HSE06 gives tungsten incorporated on the tin sublattice in rutile SnO2 (P42/mnm, #136) (charge +1, spin 1/2, about D2h symmetry, nucleus: Sn with 6 O at 2.05 to 2.10 Å, 3.22 Å from the atom with the most spin, mean of 2 alike) (remark: sensitive to the k-mesh; the isotropic part lacks core polarization) a principal ¹¹⁹Sn hyperfine value (smallest in size) of -1216 MHz, a principal ¹¹⁹Sn hyperfine value (middle in size) of -1223 MHz and a principal ¹¹⁹Sn hyperfine value (largest in size) of -1271 MHz.